Calculated properties

- La-Sc-Ni compound La3ScNi4 (Pmm2): r²SCAN density 6.83 g/cm³, E_hull (compound itself excluded from the hull) 49 meV atom⁻¹, cohesive energy per atom 4.58 eV atom⁻¹, Fermi-level density of states 0.73 per eV per atom
- Zn3Rh2GeO8 (C2/m): HSE06 calculated band gap Eg 2.79 eV
- chromium rhenium boride CrReB4 (Pmma): r²SCAN atomic volume 8.6 Å³/atom
- Ca3Y3Ir4Ge2Si4 (Amm2): r²SCAN atomic volume 19.6 Å³/atom